Calculated properties

Cr2W (#194) was studied in PET-OMat-S (machine-learned potential), where its formation energy equals 0.07 eV per atom. Within r²SCAN+rVV10, the (110) surface of Ir3InAl2 (P4/mmm) (6.3 Å film) is found to have a density of states within about 0.2 eV of the Fermi level of 0.645 states/eV per atom. Within PET-OMat-S (machine-learned potential), Pd2CaSb (#62) is found to have a formation energy of -0.78 eV per atom. A (101)-oriented surface of Ga3PdIr2 (#123) (11.2 Å slab) was studied in HSE06 hybrid DFT, where its density of states within about 0.2 eV of the Fermi level equals 0.239 states/eV per atom. Within r2SCAN meta-GGA, a (11-20)-oriented surface of CuSrGe (#194) (8.3 Å slab) is found to have a work function of 3.50 eV. AlV5 (#65) was studied in DFT (PBEsol), where its density of states within about 0.2 eV of the Fermi level equals 0.981 states/eV per atom, its shear modulus (Hill average) equals 64.59 GPa, its Young's modulus (Hill average) equals 172.9 GPa, its Poisson's ratio (Hill average) equals 0.339, its longitudinal speed of sound in a polycrystal equals 6.720 km/s and its transverse speed of sound in a polycrystal equals 3.319 km/s. Within vdW-DF-C09, H substituting for O (site 3 of 3) in Ta2Cr2O11 (R-3m) (1 in 22) is found to have a computed widest gap near the Fermi level of 1.388 eV and a computed gap between filled and empty levels of 0.000 eV. The (100) surface of CaRh2GaGe (I4mm) (10.4 Å film) was studied in r2SCAN meta-GGA, where its density of states within about 0.2 eV of the Fermi level equals 0.546 states/eV per atom. Al2Cu4NiTi (#47) was studied in SCAN+rVV10, where its density of states within about 0.4 eV of the Fermi level equals 0.532 states/eV per atom. A (100)-oriented surface of BaSiTe3 (#2) (5.6 Å slab) was studied in PBEsol+D3(BJ) (remark: doubtful: it includes the strain energy of another functional's geometry), where its surface energy equals 0.32 J/m². Within HSE06 hybrid DFT, a (11-20)-oriented surface of AuFeSr2O6 (#148) (11.2 Å slab) (remark: not the ground state) is found to have a magnetic moment of 0.40 μB per atom. Within rev-vdW-DF2, a neutral vacancy on the lanthanum sublattice in SnRuLa (#12) (simulation box of 36 atoms) is found to have a density of states within about 0.4 eV of the Fermi level of 0.656 states/eV per atom. Within HSE12s, Sc substituting for V (site 2 of 2) in WV2IrO8 (Imm2) (1 in 6) is found to have a density of states within about 0.4 eV of the Fermi level of 0.001 states/eV per atom, a net spin moment of the cell of 7 μB and a largest spin moment on one atom of 1.613 μB. Within MACE-MPA-0 (machine-learned potential), Ir substituting for Cu in Ti4Cu2O (Fd-3m) (1 in 8) is found to have a substitution energy of -1.62 eV. Within MACE-MPA-0 (machine-learned potential), CuLuO3 (#62) is found to have a bulk modulus of 102 GPa. A (100)-oriented surface of AlCoLa (#57) (11.1 Å slab) was studied in r²SCAN+rVV10, where its work function equals 2.33 eV.